Computed values

amorphous InGaZnO4, In atom (neighbours O at 2.06, 2.08, 2.19 and 2.27 Å; H at 1.85 Å; nearest metal In at 3.13 Å; 1.85 Å from the defect) at an O vacancy holding two H (charge +2; as one H on metal and a hydroxyl; the missing O was bonded to 2 In and 1 Zn; nearest metals In at 2.0 Å, In at 2.3 Å, Zn at 2.7 Å, Ga at 3.4 Å and Ga at 3.6 Å)
functional: LAK ΔSCF on r²SCAN geometries
remark: not checked against measurements; a learned potential made the glass; the structure isn't a minimum in HSE06; without the cell's charged background, about 0.2 eV higher per unit of positive charge
In 3d XPS binding energy shift vs. the mean over In atoms in the defect-free film: 0.52 eV